Simulation summary

- reaction RhCp(CO)2* → Rh(CO)2* + (Cp)* on Rh(111) precovered with 5.1 O per nm², supercell area of 1.57 nm²: harmonic transition-state theory on rev-vdW-DF2 (remark: this method missed its lab check on clean surfaces' barriers; a lower path may have been missed; DFT didn't follow the whole path; may be too fast, as any rise to the separated fragments isn't counted) lg(k_fwd/s⁻¹) at 200 °C -0.5, lg(k_fwd/s⁻¹) at 300 °C 1.9, lg(k_fwd/s⁻¹) at 400 °C 3.7, log10 of the reactive sticking coefficient at 300 °C, neglecting site blocking by the layer 0.0
- gaseous Al(NCO), name: (isocyanato)aluminium: binary-encounter-Bethe (BEB) theory on Hartree-Fock orbitals with an ωB97M-V threshold (remark: not checked against measurements) total electron impact ionisation cross-section at 10 eV 0.153 Å², total electron impact ionisation cross-section at 12 eV 0.677 Å², total electron impact ionisation cross-section at 15 eV 1.71 Å², total electron impact ionisation cross-section at 20 eV 3.15 Å², total electron impact ionisation cross-section at 30 eV 5.28 Å², total electron impact ionisation cross-section at 50 eV 6.87 Å²
- interstitial K in amorphous InGaZnO₄, charge state q = +1, arithmetic mean over cells: r2SCAN meta-GGA (remark: not checked against measurements; a learned potential made the glass; a lower path may be missing) barrier to diffuse 10 Å from its lowest-energy site 3.05 eV
- am-InGaZnO₄ with a surface OH concentration of 6.9 per nm², surface Ga atom (bonded to 5 O; 1.4 Å below the adsorbate-free surface's top heavy atom) beside intact adsorbed Si2Cl6, 0.86 nm⁻² coverage: HSE06 ΔSCF on r2SCAN+rVV10 geometries (remark: its lab check passed, but had no case like this; one small patch, and a learned potential made the glass; the surface is metastable, as it has a lower form; at best metastable, as a reacted form is lower; a bond of the surface opens) ΔBE(Ga 2p3/2) vs. the substrate peak -0.19 eV
- the aqueous cleavage of the Si-N bond of Si(NHSiH3)2(OH)-NHSiH3 (a cluster model of silicon nitride) by HCl, 3 further explicit waters, etchant at 1 mol/L, its parts already together, associative path: LC-ωPBE-D3(BJ)/SMD//B3LYP-D4 (remark: this method missed its lab check; the change with temperature is unreliable; ωB97M-V's Si-N barriers are far below those from measured etch rates) decadic logarithm of the Eyring–Polanyi rate per bond in s⁻¹ at 80 °C with the pre-formed etchant complex at 1 mol dm⁻³ 4.5
- gas-phase reaction GaMe2(OSiH3) → GaMe2 + OSiH3: ωB97M(2)//PBE0-D3(BJ) (remark: not checked against measurements) bond dissociation enthalpy, ΔH_298 484.9 kJ mol⁻¹
- AlN(0001) with θ(NH₂) = 0.75 and θ(NH₃) = 0.25 per top-layer Al atom, reaction N-H* + MoF6 → N-MoF5* + HF, 10 Pa gas pressure, 1.00 nm² cell: transition-state theory on optB88-vdW//r2SCAN+rVV10 (remark: r2SCAN+rVV10 missed its lab check on sticking probabilities; a lower path may exist; a proton moves first, over the path's highest saddle; includes a surface proton's move; other bonds change too; the polar slab has an unscreened field) log10 of the site-normalised net rate (s⁻¹) at 150 °C, parallel reactions not considered -1.9, log10 of the site-normalised net rate (s⁻¹) at 250 °C, parallel reactions not considered -1.7, log10 of the site-normalised net rate (s⁻¹) at 350 °C, parallel reactions not considered -1.6, log10 of the site-normalised net rate (s⁻¹) at 450 °C, parallel reactions not considered -1.4
- heavily selenium-doped GaN (P63mc, 6.25% of the nitrogen replaced, 2.7×10²¹ dopant atoms/cm³), periodic dopants in charge state q = 0, undoped lattice parameters from r2SCAN, w/o SOC: HSE06 on r2SCAN geometries (remark: not checked against measurements; its carriers are neither clearly free nor bound) VBM shift upon doping, with host-core alignment 0.319 eV, unfolded spectral weight of the valence band maximum 54 %, Se character at the top of the valence band 28 %